r2SCAN+D4 run on Lu2Te3 (C2/m), element: Te finished: formation energy of a surface Te vacancy = 3.62 eV
r2SCAN+D4 run on Y4Lu6Te15 (R-3c, No. 167) finished: formation energy of a surface Te vacancy = 3.60 eV